* single Ni adatom at an A step (with a square microfacet) of Pt(111): transition-state theory on r2SCAN+rVV10 with PBEsol's prefactor (remark: this method missed its lab check on barriers; the slab's magnetism may be an artefact) k_edge per path for hopping along the step foot (T = 25 °C) 29 s⁻¹, k_edge per path for hopping along the step foot (T = 100 °C) 5600 s⁻¹, k_edge per path for hopping along the step foot (T = 250 °C) 2.3e+06 s⁻¹, k_edge per path for hopping along the step foot (T = 400 °C) 6.4e+07 s⁻¹
* single Hf adatom at an A step (with a square microfacet) of Cu(111): transition-state theory on RPBE with r2SCAN+rVV10's prefactor (remark: the same calculation in r2SCAN+rVV10 missed its lab check on barriers; the adatom is metastable, as it's lower once it enters or rearranges the surface) k_edge per path for hopping along the step foot (T = 25 °C) 7.9e+07 s⁻¹, k_edge per path for hopping along the step foot (T = 100 °C) 6e+08 s⁻¹, k_edge per path for hopping along the step foot (T = 250 °C) 6e+09 s⁻¹, k_edge per path for hopping along the step foot (T = 400 °C) 2.2e+10 s⁻¹
* single Ag adatom at an A step (with a square microfacet) of Au(111): transition-state theory on PBEsol with r2SCAN+rVV10's prefactor (remark: the same calculation in r2SCAN+rVV10 missed its lab check on barriers) k_edge per path for hopping along the step foot (T = 25 °C) 260000 s⁻¹, k_edge per path for hopping along the step foot (T = 100 °C) 6.9e+06 s⁻¹, k_edge per path for hopping along the step foot (T = 250 °C) 2.9e+08 s⁻¹, k_edge per path for hopping along the step foot (T = 400 °C) 2.3e+09 s⁻¹
* single Co adatom at an A step (with a square microfacet) of Re(0001): transition-state theory on r2SCAN+rVV10 (remark: this method missed its lab check on barriers; functionals disagree on its spin) k_edge per path for hopping along the step foot (T = 25 °C) 0.30 s⁻¹, k_edge per path for hopping along the step foot (T = 100 °C) 140 s⁻¹, k_edge per path for hopping along the step foot (T = 250 °C) 150000 s⁻¹, k_edge per path for hopping along the step foot (T = 400 °C) 7.3e+06 s⁻¹
* single Mg adatom at an A step (with a square microfacet) of Ir(111): transition-state theory on RPBE with r2SCAN+rVV10's prefactor (remark: the same calculation in r2SCAN+rVV10 missed its lab check on barriers) k_edge per path for hopping along the step foot (T = 25 °C) 680000 s⁻¹, k_edge per path for hopping along the step foot (T = 100 °C) 1.7e+07 s⁻¹, k_edge per path for hopping along the step foot (T = 250 °C) 6.5e+08 s⁻¹, k_edge per path for hopping along the step foot (T = 400 °C) 4.9e+09 s⁻¹
* single Ru adatom at a triangular-microfacet step edge (B step) on the (0001) face of Hf: transition-state theory on r2SCAN+rVV10 with PBEsol's prefactor (remark: this method missed its lab check on barriers; the adatom is metastable, as it's lower once it enters or rearranges the surface; the slab's magnetism may be an artefact; only a scale, as the barrier is under 3 kT) k_edge per path for hopping along the step foot (T = 400 °C) 1.9e+11 s⁻¹
* single Zr adatom at a triangular-microfacet step edge (B step) on the (111) face of Al: transition-state theory on PBEsol with r2SCAN+rVV10's prefactor (remark: the same calculation in r2SCAN+rVV10 missed its lab check on barriers; the search for paths was incomplete; a lower site may have been missed; the adatom is metastable, as it's lower once it enters or rearranges the surface; a saddle lies slightly off the traced path; the prefactor is assumed, and may be tenfold off) k_edge per path for hopping along the step foot (T = 25 °C) 9e+09 s⁻¹, k_edge per path for hopping along the step foot (T = 100 °C) 2.7e+10 s⁻¹, k_edge per path for hopping along the step foot (T = 250 °C) 9.2e+10 s⁻¹
* single Fe adatom at an A step (with a square microfacet) of Rh(111): transition-state theory on RPBE with PBEsol's prefactor (remark: the same calculation in r2SCAN+rVV10 missed its lab check on barriers) k_edge per path for hopping along the step foot (T = 25 °C) 3600 s⁻¹, k_edge per path for hopping along the step foot (T = 100 °C) 260000 s⁻¹, k_edge per path for hopping along the step foot (T = 250 °C) 3.3e+07 s⁻¹, k_edge per path for hopping along the step foot (T = 400 °C) 4.8e+08 s⁻¹